Ba<sub>5</sub>Bi<sub>2</sub>O<sub>2</sub> (No. 123), gap: HSE06, wavelength: 633, pitch: 285, height: 316 by an index that was given by hand (remark: with an index that was given by hand) -> metalens zone efficiency at 633 nm 15.9 %, film RI at 633 nm 3.00, extinction coefficient κ of the film at a wavelength of 633 nm 0.50
Cs4Re6S13 (C2/c) by Meep, on r²SCAN+rVV10 with the gap of HSE06 -> metalens zone efficiency at 633 nm 80.2 %
TiSn4O10 (P-1), gap: own, wavelength: 633, pitch: 285, height: 316 by Meep, on r²SCAN -> metalens zone efficiency at 633 nm 38.2 %
SnGeO<sub>3</sub> (No. 148) by Meep, on r²SCAN+rVV10 with the gap of HSE06 -> metalens zone efficiency at 633 nm 34.5 %
beta-MgMoO<sub>4</sub> by Meep, on r²SCAN with the gap of HSE06 -> metalens zone efficiency at 633 nm 23.9 %
orthorhombic La<sub>2</sub>Ti<sub>2</sub>O<sub>7</sub> (No. 36) by Meep, on r²SCAN with the gap of HSE06 -> metalens zone efficiency at 633 nm 39.4 %
SrPbTi<sub>2</sub>O<sub>6</sub> (No. 38), gap: HSE06, wavelength: 633, pitch: 285, height: 316 by Meep, on r²SCAN with the gap of HSE06 -> metalens zone efficiency at 633 nm 52 %
CaTa4O11 (P6322) by Meep, on r²SCAN+rVV10 with the gap of HSE06 -> metalens zone efficiency at 633 nm 33.1 %